DFT results

crystal, case, theory, remark, result
monoclinic HfO2, "interstitial Ta atom, charge -2, spin 1/2, about C1 symmetry, nucleus: Hf with 7 O at 2.03 to 2.24 Å, 5.23 Å from the atom with the most spin", HSE06, this charge is never the stable one, local spin population from Voronoi analysis 0.014 electrons; s-orbital spin population in the atom's PAW sphere 0.001 electrons; p-orbital spin population in the atom's PAW sphere 0.001 electrons; atomic d spin population ρ_d (PAW sphere) 0.013 electrons
gas-phase reaction SiH3N(C(CH3)(NCH3))(CH3) → SiH3NC(CH3)(NCH3) + CH3, -, a collision-limit estimate on ωB97M-V//PBE0-D3(BJ) with Lindemann falloff, "not checked against measurements; a species has a lower, rearranged form", upper-limit log10 k (k in s⁻¹) at 300 °C with 100 Pa of N2 as bath gas -12.3
[CrF4(OH)(H2O)]²⁻ anion in water, "octahedral, S = 3/2", ωB97M-V/SMD//B3LYP-D4 with no outer waters, -, lowest Wiberg index of any chromium–fluorine bond 0.39; greatest Wiberg index W(Cr–F) 0.40; Wiberg bond order of the Cr–hydroxide bond 0.54; Wiberg bond index (WBI) of the Cr–water bond 0.20
hydrogenated amorphous silicon carbide (SiC:H) with 42% H (modelled as Si40C44H60), "reaction Si-CH3 + NH3 → Si-NH2 + CH4 of one molecule with one Si-CH3 bond, at one 1.88 Å bond picked as typical, with the attacked Si bonded to 4 C, and the leaving C to 3 H and 1 Si at angles of 106°, 108° and 120° to the bond, before the molecule comes", r2SCAN+rVV10, the glass is a bond-switching model, Bader atomic charge Q of the attacked silicon centre 2.78 e; q_Bader(leaving C) -0.73 e